Computed values

compound; case; method; remark; transition level above valence band of GaAs (+3/+2) [eV]; transition level above valence band of GaAs (+1/0) [eV]; transition level above valence band of GaAs (0/-1) [eV]
As monovacancy near the interface of Al2O3-capped, Ga-terminated GaAs(001); 1.7 Å deep in GaAs, from interface 1 at its cation-terminated top (001) face bordering Al2O3; r²SCAN; "one site in one model; a metastable level in HSE06; includes a wider rearrangement of the stack; the same calculation in HSE06 missed its lab check"; 0.33; 0.65; 0.70